## Rb2PbMgCl6 [Fm-3m, cubic]
HSE06 hybrid DFT results
calculated direct band gap: 5.13 eV

## magnesium telluride [F-43m, cubic]
diffusion Monte Carlo on cohesion (with LDA's fixed nodes) results
DMC cohesive energy: 3.07 eV/atom
experimental value: MgTe (phase not stated): cohesive energy 132 kcal/mol, or 2.86 eV per atom (four-coordinate structure)

## SrHo2O4 [Pnma]
HSE06 hybrid DFT results
atomic volume: 14 Å³/atom

## Li2PdSi [F-43m, cubic]
r2SCAN meta-GGA results
net magnetization: 0.0 μB/atom

## CoSbOF5 [P2/c, monoclinic], u: 8.3, double counting: following, kelvin: 600
PBEsol+DMFT at 600 K with U = 8.3 eV and no U on the anions results
smaller of the magnetic-ion shares of the valence and conduction band edge states in DMFT, taken as 0 when no gap exists or a wide band sets it: 1 %

## Ra2AcAsO6 [Fm-3m, cubic]
r2SCANh results
calculated direct band gap: 5.17 eV
theoretical density: 8.92 g/cc
energy above the convex hull of competing phases: 107 meV atom⁻¹

## AlB2-type TiB2 [P6/mmm], no spin
r2SCAN meta-GGA results
calculated band gap E_g: 0.0 eV
experimental value: TiB2 (P6/mmm): band gap 0 eV (a metal, no gap)

## Zr4MoSiB2 [I4/mcm, tetragonal]
r2SCAN meta-GGA results
formation energy per atom: -0.7 eV/atom

## K5As2O4(N3)3 [P1, triclinic]
r2SCAN+rVV10 results
atomic volume: 17 Å³/atom

## LiCrTc2O6 [R3]
r2SCAN meta-GGA results
atomic volume: 10 Å³/atom

## LiOsWO6 [Cmmm, orthorhombic]
r2SCAN meta-GGA results
largest atomic magnetic moment: 1.12 μ_B
spontaneous magnetization: 0.00 T

## Y2CoMnO6 [P21/c]
r2SCAN+U results
largest atomic magnetic moment: 2.73 μ_B
spontaneous magnetization: 0.64 T
energy of the lowest non-ferromagnetic order relative to the ferromagnetic state: 9 meV per magnetic atom